First-principles data

zinc-blende GaN (space group F-43m), -3% biaxial strain in the (110) plane by HSE06+BSE -> RI at 589 nm (incl. excitons) 2.476; vs expt.: unstrained GaN (cubic, F-43m): refractive index = 2.312 (extrapolated to infinite wavelength)
MoFe2ScN (space group P4/mmm, #123) by PET-OMat-S (machine-learned potential) -> heat of formation -0.2 eV atom⁻¹
K2InBiI5Br (space group P1, #1) by PET-OMat-S (machine-learned potential) -> aggregate shear-wave velocity VS 0.994 km/s, Debye characteristic temperature from elastic data 91.74 K
Mg2ZnSSe2 (space group Cmc2_1, #36) by r2SCAN -> heat of formation -1.3 eV atom⁻¹